Simulation summary

| crystal | symmetry | case | functional | remark | result | measured |
|---|---|---|---|---|---|---|
| Ba4RuSi | P4/nmm | wavelength: 633, thickness: 10 | r²SCAN | - | mean absorption cross section per unit volume of a small sphere in water at wavelengths from 400 to 700 nm 35.2 μm² per μm³; mean absorption cross section per unit volume of a small sphere in water at wavelengths from 700 to 1350 nm 10.0 μm² per μm³; avg. imaginary dielectric constant from band-to-band transitions (800–2500 nm) 24.4 | - |
| monoclinic MnO12V5 | No. 13 | - | r²SCAN+U | - | lowest optical phonon frequency ω_opt(Γ) 72 cm^-1 | - |
| monoclinic ordered Cs2Hg1.5Zn1.5GeSe6 | No. 15 | - | r²SCAN | - | bulk modulus K 27 GPa | - |
| monoclinic CaMoO6SrV | No. 7 | - | r²SCAN | - | maximum local moment m_max 1.40 μ_B; spontaneous magnetization 0.00 T; E(lowest non-FM order) − E(FM) -154 meV per magnetic atom | - |
| Hf2O | P-31m | (11-22) surface | PBEsol | - | surface energy per unit area 2.04 J/m2 | - |
| NiAl3 | Pnma | - | r²SCAN | - | ΔEf -0.41 eV per atom | formation enthalpy = -150.6 kJ/mol (orthorhombic, 298 K) |
| BaGa2Al2 | I4/mmm | (110) surface | r²SCAN | - | surface energy per unit area 0.91 J/m2 | - |
| rhombohedral Bi2CsTe6Y7 | No. 166 | - | r²SCAN+rVV10 | - | shear elastic modulus 26 GPa; Young's modulus 67 GPa | - |
| AgCuZnAlS4 | I-4 | - | r²SCAN+rVV10 | the magnetic order is undecided | net magnetic moment μ 0.00 μB/atom | - |
| tetragonal NbO4Si | No. 141 | temperature: 300 | r²SCAN | without scattering by spins | phonon thermal conductivity κph in the direction where it is highest, from the Boltzmann equation with r2SCAN at 300 K 27.90 W/(m·K); r2SCAN-BTE orientationally averaged lattice thermal conductivity at 300 K in the isotopically pure limit 21.25 W/(m·K); aa component of the lattice thermal conductivity tensor at 300 K (BTE with r2SCAN force constants) 17.84 W/(m·K); κ_lat,b (300 K, BTE, r2SCAN) 17.84 W/(m·K); r2SCAN BTE lattice thermal conductivity along c at 300 K 27.90 W/(m·K) | - |
| cubic Li2PdSi | No. 216 | - | r²SCAN | - | ΔEf -0.54 eV per atom | - |
| orthorhombic germanium monosulfide (GeS) | No. 63 | - | r²SCAN+D4 | - | ΔEf -0.28 eV per atom | GeS (orthorhombic, Pnma): formation enthalpy = -69 kJ/mol, or -0.358 eV/atom |
| monoclinic Al3Be2Mn2Rh5Se16 | No. 3 | - | r²SCAN | - | shear elastic modulus 41 GPa; Young's modulus 107 GPa | - |
| rock-salt PbSe | Fm-3m | - | HSE06 with spin-orbit coupling where it matters, averaged at 300 K | - | direction-averaged hole mass from HSE06 0.07 m0 | hole mass = 0.34 m_e (300 K) |
| cubic double perovskite barium magnesium tungstate | - | - | r²SCAN | - | net magnetic moment μ 0.00 μB/atom | - |
| hexagonal K3LiTe | No. 187 | - | r²SCAN | - | shear elastic modulus 4 GPa; Young's modulus 10 GPa | - |
| Hf6Al7 | R-3m | (01-12) surface | r²SCAN | - | vacuum work function 3.94 eV | - |
| tetragonal AgAlGeSe4 | No. 82 | - | r²SCAN | - | average volume per atom 25.5 A^3/atom | - |
| monoclinic Be2ClF7 | No. 9 | (010) slab | r²SCAN+rVV10 | - | ionization potential 9.37 eV | - |
| tetragonal Ni2Si2U | No. 139 | - | r²SCAN, from the optical spectrum | - | intraband plasma energy ħω_p 3.34 eV | - |
| hexagonal chromium diboride (CrB2) | No. 194 | (11-20) slab, treated as non-magnetic | r²SCAN | - | surface energy per unit area 3.00 J/m2 | - |
| CdSb2Se2S2 | Pnma | - | r²SCAN+D4 | - | net magnetic moment μ 0.00 μB/atom | - |
| CuTaSe2 | P63mc | - | r²SCAN | - | ρ 8.95 g/cm^3; formation energy with respect to competing phases 111 meV/atom; cohesive energy of the solid 4.82 eV per atom | - |
| KGaTe2 | I4/mcm | - | r²SCAN+rVV10 | - | lowest optical phonon frequency ω_opt(Γ) 63 cm^-1; highest zone-centre phonon wavenumber with the longitudinal-optical (LO) correction 229 cm^-1 | - |